DFT results

| Formula | Space group | System | Functional | Computed bandgap [eV] |
|---|---|---|---|---|
| ordered In<sub>0.6</sub>Ga<sub>0.2</sub>Al<sub>0.2</sub>P | Cm | P = 4 GPa | rev-vdW-DF2 | 1.2 |
| TaMo2N3 | Amm2 | - | BLYP | 0.0 |
| ScInAlN<sub>3</sub> (scandium indium aluminum nitride) | P3m1 | (0001) in-plane biaxial strain of +2% | WC | 1.6 |
| MoCu<sub>2</sub> intermetallic | I4/mmm | using the NbCu<sub>2</sub> cell parameters | HSE | 0.0 |
| ordered Cs<sub>0.25</sub>Rb<sub>0.75</sub>MgBi | I4mm | - | GGA-PBEsol | 0.4 |
| Cl2 I1 Na1 | P6<sub>3</sub>/mmc | - | DD-r2SCANH | 3.8 |
| ordered Ra<sub>2</sub>SrSe<sub>1.5</sub>S<sub>1.5</sub> | C2 | - | HSE | 3.1 |
| Mg1 Na2 Se4 Si1 | I-42m | - | DD-r2SCANH | 4.0 |
| In5Al2Sb7 | I-4m2 | - | DFT-LDA | 0.0 |
| Ti<sub>2</sub>Zr<sub>3</sub>WC<sub>3</sub> (titanium zirconium tungsten carbide) | P3m1 | - | r²SCAN | 0.0 |
| S3 Se3 Sn2 Ti1 | P3m1 | - | B1WC | 1.0 |
| CdPbF<sub>6</sub> (cadmium lead fluoride) | R-3 | - | DFT-LDA | 2.4 |